DFT results

When Fm-3m KF(100) on Pm-3m BaSnO3(100) is calculated with r2SCAN+rVV10 with HSE06 band edges, the Ev(KF) - Ev(BaSnO3) is -3.45 eV and the Ec(KF) - Ec(BaSnO3) is 2.36 eV.